DFT-PBEsol gives SrCoZn6 (P4/mmm, No. 123) a bulk modulus of 69 GPa.
SevenNet-0 (machine-learned potential) predicts that Sc3Zn2In (P4/mmm, No. 123) has a bulk modulus of 70 GPa.
DFT-PBEsol gives WRu2Cu (Pmmm, No. 47) a bulk modulus of 290 GPa.
PET-OMat-S (machine-learned potential) predicts that WNi3Cu2 (P4/mmm) has a bulk modulus of 189 GPa.
AM05 predicts that La3SnO (Pm-3m, No. 221) has a bulk modulus of 76 GPa.
PET-MAD-S 1.6+D3(BJ) (machine-learned potential) gives FrRbAg2TeSe (C2/m, No. 12) a bulk modulus of 28 GPa.
DFT-PBEsol predicts that Sc4Sb3Se (Cmmm, No. 65) has a bulk modulus of 75 GPa.
PET-MAD-S 1.6 (machine-learned potential) predicts that Sr3PBr3 (Pm-3m) has a bulk modulus of 32 GPa.